DFT results

formula & symmetry & method & remark & result \\
\hline
CaMg$_2$AgAu$_4$ & No. 166 & r2SCAN meta-GGA & - & reflectance at 450 nm 66 %; reflectance at 550 nm 76 %; reflectance at 633 nm 77 %; reflectance at 650 nm 77 % \\
Ba$_6$Au$_5$Sn & No. 71 & r2SCAN meta-GGA & - & cell volume per atom 32.9 Å³ per atom \\
La$_2$Rh$_2$Au & No. 127 & r2SCAN meta-GGA & - & lightness (L*) 79; redness (a*) 0.00; b* (CIELAB color) 3; chroma C* 3 \\
Y3Ga3Ge2 & Cmcm & r2SCAN meta-GGA & - & Y 4d PDOS per atom integrated over occupied states 2.1; centroid of the occupied Y 4d PDOS (E$_F$ = 0) -2.30 eV; Ga 4s PDOS per atom integrated over occupied states 1.0; centroid of the occupied Ga 4s PDOS (E$_F$ = 0) -7.24 eV; Ga 4p PDOS per atom integrated over occupied states 2.2; centroid of the occupied Ga 4p PDOS (E$_F$ = 0) -3.36 eV \\
InGa$_2$N$_3$ & No. 9 & HSE06 hybrid DFT & - & computed minimum direct band gap 1.92 eV; computed electronic band gap E$_g$ with SOC included 1.92 eV \\
Pt$_6$SnBi & No. 123 & r2SCAN meta-GGA & - & cell volume per atom 17.0 Å³ per atom \\
MgRuRhSb & No. 216 & r2SCAN meta-GGA & metallic, and in good metals electrons carry most of the heat & B/G 2.07; longitudinal sound velocity v$_L$ 5.53 km s⁻¹; shear wave velocity 3.00 km s⁻¹; average sound velocity 3.35 km s⁻¹; Θ$_D$ 400 K; κ$_{min}$ 1.0 W m⁻¹ K⁻¹ \\
Rb$_3$Pa$_2$PuO$_9$ & No. 164 & r2SCAN meta-GGA & - & electron band mass 26.00 m_e \\